At the DFT-r2SCAN level, N40 Y17 Zr20 (space group R3m) shows a calculated density of 6.19 g cm⁻³, a cohesive energy of 6.78 eV/atom and a N(EF) of 0.148 per eV per atom.